Computed values

Crystal	Symmetry	Method	Remark	Energy of mixing from ZnAl2SiN4 and ZnIn2SiN4 in the I-42m structure [meV/atom]
ZnAlInSiN4	I-4	DFT-PBEsol	doubtful: it relaxed to a cell whose proportions differ from the given one's by over 8%	-3.908